{"formula": "TlMnF3", "sg": "Pm-3m", "case": "on the lattice of KMnF3", "xc": "PBE", "average distance from each atom to its closest neighbor [Å]": 2.300, "average distance from the Tl site to its 12 nearest neighbors [Å]": 3.004}
{"formula": "In3GaSe4", "sg": "Cmmm, orthorhombic", "case": "in the In3GaTe4 lattice", "xc": "PBEsol", "average distance from each atom to its closest neighbor [Å]": 2.971, "average distance from the Se site to its 6 nearest neighbors [Å]": 3.042}
{"formula": "TaWMo2N4", "sg": "P3m1", "case": "-1.5% uniaxial strain along [0001], other dimensions held", "xc": "PBEsol", "average distance from each atom to its closest neighbor [Å]": 2.141, "minimum first-shell coordination distance d_min of N [Å]": 2.117, "longest N bond length in the first coordination shell [Å]": 2.236}
{"formula": "PbSiGe", "sg": "Cm", "case": "on the lattice of SnSiGe", "xc": "PBE", "average distance from each atom to its closest neighbor [Å]": 2.476, "average distance from the Pb site to its 4 nearest neighbors [Å]": 2.739}
{"formula": "NiO", "sg": "P4/mmm", "case": "on the lattice of SnO", "xc": "rev-vdW-DF2", "average distance from each atom to its closest neighbor [Å]": 1.923, "average distance from the Ni site to its 4 nearest neighbors [Å]": 1.923}
{"formula": "Ga2Sb2S3Te3", "case": "2D sheet, in the Sc2Sb2S3Te3 lattice", "xc": "PBEsol", "average distance from each atom to its closest neighbor [Å]": 2.490, "z_max − z_min of the atomic positions [Å]": 7.308, "average distance from the Ga site to its 6 nearest neighbors [Å]": 2.860}
{"formula": "CdHg4Se5", "sg": "I-4m2, tetragonal", "case": "in the CdHg4S5 lattice", "xc": "PBE", "average distance from each atom to its closest neighbor [Å]": 2.590, "average distance from the Se site to its 4 nearest neighbors [Å]": 2.592}
{"formula": "FeMnPdNi", "sg": "Pmmm, orthorhombic", "case": "in the FePtPdNi lattice", "xc": "PBEsol", "average distance from each atom to its closest neighbor [Å]": 2.620, "average distance from the Mn site to its 12 nearest neighbors [Å]": 2.645}
{"formula": "CoAg", "sg": "P4/mmm, tetragonal", "case": "in the CoPt lattice", "xc": "PBEsol", "average distance from each atom to its closest neighbor [Å]": 2.628, "average distance from the Ag site to its 12 nearest neighbors [Å]": 2.638}
{"formula": "Ni3Al4", "sg": "R-3m, rhombohedral", "case": "+2.25% shear, axes [0001] and [1-100]", "xc": "PBEsol", "average distance from each atom to its closest neighbor [Å]": 2.414, "minimum first-shell coordination distance d_min of Ni [Å]": 2.402, "longest Ni bond length in the first coordination shell [Å]": 2.739}
{"formula": "HfZrO4 (hafnium zirconate)", "sg": "I-4m2, tetragonal", "xc": "LDA", "average distance from each atom to its closest neighbor [Å]": 2.044, "cell parameter a [Å]": 3.960, "cell length c [Å]": 10.50, "average distance from the Zr site to its 6 nearest neighbors [Å]": 2.079}
{"formula": "MnPS3 (manganese thiophosphate)", "case": "2D sheet", "xc": "PBEsol", "remark": "not the ground state", "average distance from each atom to its closest neighbor [Å]": 2.143, "z_max − z_min of the atomic positions [Å]": 3.170, "cell parameter a [Å]": 5.921, "d_avg (S site to first-shell neighbours) [Å]": 2.047}
{"formula": "InGa2AsSb2", "sg": "P3m1", "case": "+2.25% shear strain between [0001] and [1-100]", "xc": "PBEsol", "average distance from each atom to its closest neighbor [Å]": 2.614, "minimum first-shell coordination distance d_min of As [Å]": 2.580, "longest As bond length in the first coordination shell [Å]": 2.624}
{"formula": "HfTaC2", "sg": "Pm, monoclinic", "case": "+4.5% shear, axes [001] and [010]", "xc": "r2SCAN", "average distance from each atom to its closest neighbor [Å]": 2.223, "minimum first-shell coordination distance d_min of Hf [Å]": 2.244, "longest Hf bond length in the first coordination shell [Å]": 2.351}
{"formula": "diaboleite (H4Pb2CuO4Cl2)", "case": "+2% equibiaxial strain in (001), other strain components zero", "xc": "PBEsol", "average distance from each atom to its closest neighbor [Å]": 1.512, "minimum first-shell coordination distance d_min of Cl [Å]": 2.281, "longest Cl bond length in the first coordination shell [Å]": 2.541}
{"formula": "In4As3Sb", "sg": "Cm, monoclinic", "case": "[100] axis strained by +1.6%, remaining dimensions unchanged", "xc": "PBEsol", "average distance from each atom to its closest neighbor [Å]": 2.672, "minimum first-shell coordination distance d_min of In [Å]": 2.632, "longest In bond length in the first coordination shell [Å]": 2.831}